Simulation summary

We ran r2SCAN+rVV10 on InPt3As5 (space group Iba2, orthorhombic) and found that its formation energy is -0.55 eV per atom.
We ran r2SCAN meta-GGA on CoFeTi2Si (space group Cm, monoclinic) and found that its formation energy is -0.49 eV per atom.